compound  space group  case  functional  remark  result
Cr₂Mo₄S₄AsSe₇  Cm, monoclinic  middle pair  rVV10  doubtful  net μ_spin per cell 0.226 μB; largest local spin magnetic moment μ_spin 1.372 μB
MnN₄H₈Cl₂  C2/m, monoclinic  neutral V_{Cl}, 45-atom cell  DFT-LDA  -  net μ_spin per cell 14 μB; largest local spin magnetic moment μ_spin 4.274 μB
Al₇P₄As₃  Cm, monoclinic  neutral V_{Al} (site 1 of 7), 42-atom cell  r²SCAN+D3(BJ)-ATM  -  net μ_spin per cell 3 μB; largest local spin magnetic moment μ_spin 0.387 μB
2H-CuScO₂  -  Fe_{Sc}, 1 in 8  DFT (PBEsol)  -  net μ_spin per cell 5 μB; largest local spin magnetic moment μ_spin 3.858 μB
ZrSSe  P2/m, monoclinic  neutral V_{S}, 24-atom cell  MS-PBEl  doubtful: the moment doesn't fit the electron count, so bands are partly filled on this k-mesh  net μ_spin per cell 1.852 μB; largest local spin magnetic moment μ_spin 0.233 μB
Bi₂IrMg₆  P31m, trigonal  Co_{Ir}, 1 in 6  r2SCAN meta-GGA  doubtful  net μ_spin per cell 0.654 μB
ZnCdMgS₃  Cm, monoclinic  neutral Hᵢ, 36-atom cell  DFT (PBEsol)  doubtful: the moment doesn't fit the electron count, so bands are partly filled on this k-mesh  net μ_spin per cell 0.889 μB; largest local spin magnetic moment μ_spin 0.117 μB
VMg₃O₄  Pm3̄m, cubic  neutral Vac_{V}, 32-atom cell  PBEsol+SOC  doubtful: the moment doesn't fit the electron count, so bands are partly filled on this k-mesh  net μ_spin per cell 1.313 μB; largest local spin magnetic moment μ_spin 2.317 μB; max. abs. orbital moment on a single atom 0.189 μB
FeF3  I41/amd  Mg substituting for Fe, 1 in 8  r2SCAN meta-GGA  doubtful: the moment doesn't fit the electron count, so bands are partly filled on this k-mesh  net μ_spin per cell 4.766 μB; largest local spin magnetic moment μ_spin 4.156 μB
zincblende GaN  -  Ru_{Ga}, 1 in 16  DFT-LDA  -  net μ_spin per cell 0.925 μB; largest local spin magnetic moment μ_spin 0.457 μB
AlScO₃ perovskite  -  Ti_{Sc}, 1 in 8  r2SCAN meta-GGA  -  net μ_spin per cell 1 μB; largest local spin magnetic moment μ_spin 0.800 μB
Ag3NO3Se  R3c  Mn substituting for Ag, 1 in 12  r2SCAN meta-GGA  doubtful: the moment doesn't fit the electron count, so bands are partly filled on this k-mesh  net μ_spin per cell 5.02 μB; largest local spin magnetic moment μ_spin 4.202 μB
tungstenite (WS₂)  P6₃/mmc, hexagonal  Li_{W}, 1 in 8  mTASK  doubtful: the moment doesn't fit the electron count, so bands are partly filled on this k-mesh  net μ_spin per cell 1.431 μB; largest local spin magnetic moment μ_spin 0.278 μB
V₂NiO₆  Amm2, orthorhombic  N_{O} (2-fold site), 16.7% N  DFT-LDA  -  net μ_spin per cell 3 μB; largest local spin magnetic moment μ_spin 1.607 μB
Ge₂PtSe₂Te₂  -  Ga_{Ge} in a sheet, 1 in 10  HSE06 hybrid DFT  doubtful  net μ_spin per cell 1 μB
In7NiSe8  Cm  far pair  rVV10  doubtful: the moment doesn't fit the electron count, so bands are partly filled on this k-mesh  net μ_spin per cell 2.222 μB; largest local spin magnetic moment μ_spin 0.635 μB
MnLiCsTe₂  I4̄m2, tetragonal  neutral Liᵢ, 45-atom cell  r²SCAN+rVV10  not the ground state  net μ_spin per cell 44 μB; largest local spin magnetic moment μ_spin 4.521 μB
SnRaF₆  R3̄, rhombohedral  neutral V_{F}, 24-atom cell  r2SCAN meta-GGA  -  net μ_spin per cell 1 μB
rutile SnO₂  P4₂/mnm, tetragonal  Lu_{Sn}, 1 in 8  DFT (PBEsol)  doubtful: the moment doesn't fit the electron count, so bands are partly filled on this k-mesh  net μ_spin per cell 0.505 μB; largest local spin magnetic moment μ_spin 0.078 μB
Ga2Al5PAs6  Cm  neutral Al vacancy (site 4 of 5), 28-atom cell  DFT (PBEsol)  doubtful  net μ_spin per cell 0.318 μB; largest local spin magnetic moment μ_spin 0.072 μB
ScNaP₂S₆  Fdd2, orthorhombic  Ge_{P}, 25% Ge  DFT (PBEsol)  doubtful  net μ_spin per cell 0.333 μB; largest local spin magnetic moment μ_spin 0.048 μB
hexagonal LaBr₃  -  O_{Br}, 16.7% O  WC  -  net μ_spin per cell 0.997 μB; largest local spin magnetic moment μ_spin 0.371 μB
Ca2NiN2  I4/mmm  In substituting for Ni, 1 in 6  GAM  doubtful  net μ_spin per cell 1.071 μB
chalcopyrite MgSiP2  I-42d  Rh substituting for Si, 1 in 10  r2SCAN meta-GGA  -  net μ_spin per cell 0.999 μB; largest local spin magnetic moment μ_spin 0.336 μB